First-principles data

* wurtzite ZnS alloyed with Mg at 50% of the cation sites, no applied stress, one SQS realization with cell contents Zn24Mg24S48, uniformly poled (one domain): r2SCAN+rVV10 frozen-ion piezoelectric stress coefficient e33 -0.54 C/m², ion-relaxation contribution to e33 0.99 C/m², C33 at fixed internal atomic coordinates 155 GPa
* polar orthorhombic (Pca21) HfO2 with Al on 9.38% of the cation sites and V on 9.38% of the cation sites, stress-free, one quasi-random Hf26Al3V3O64 cell, single domain, axis 1 the long one and 3 along the polarization as counted from fluorite: r2SCAN+rVV10 (remark: functionals disagree widely) frozen-ion piezoelectric stress coefficient e33 0.49 C/m², ion-relaxation contribution to e33 -1.93 C/m²